Simulation summary

A neutral oxygen vacancy in TiO2 (titania) [Fd-3m] (24-atom supercell) was studied in PBE, where its mean outward shift of the defect site's first shell of neighbours equals -0.108 Å and its largest shift of a host atom equals 0.152 Å.
A neutral carbon vacancy (site 4 of 5) in MoW4C5 [Cm] (30-atom supercell) was studied in r2SCAN, where its mean outward shift of the defect site's first shell of neighbours equals 0.023 Å and its largest shift of a host atom equals 0.050 Å.